According to DFT (LDA), BaSrPt2Ge6 (Amm2) (remark: doubtful: it includes the strain energy of another functional's geometry) has a ΔE_mix vs. I4mm BaPtGe3 and I4mm SrPtGe3 of 2.206 meV/atom.